Calculated properties

Compound & Case & Method & Remark & Lower limit of log_10[R$_{uptake}$(Cu(111))/R$_{uptake}$(SiO$_{2}$)] at 150 °C & Lower limit of log_10[R$_{uptake}$(Cu(111))/R$_{uptake}$(SiO$_{2}$)] at 250 °C & Upper limit of the common logarithm of the uptake rate on Cu(111) divided by that on SiO$_{2}$, 150 °C & Upper limit of the common logarithm of the uptake rate on Cu(111) divided by that on SiO$_{2}$, 250 °C \\
\hline
bare Cu(111) versus amorphous SiO2 with 4.1 OH per nm² & initial uptake of dichlorobis(cyclopentadienyl)hafnium after the inhibitor (dimethylamino)trimethylsilane (100 Pa; a layer with a one-molecule gap in each cell wherever it stays), precursor at 10 Pa & transition-state theory on optB88-vdW//r²SCAN+rVV10 (no better than guessing on published processes) & r2SCAN+rVV10 missed its lab check on sticking probabilities; first steps on ideal surfaces, not a film's selectivity; one patch of a glass that a learned potential made; the limits are for a further step that takes 1 s or no time; the reference surface relaxed to a lower form; the slab has a lower form; this approach missed its lab check on selectivity; uptake on Cu(111) may be too high; uptake on SiO2 may be too high & 2.0 & -0.7 & 9.2 & 7.4 \\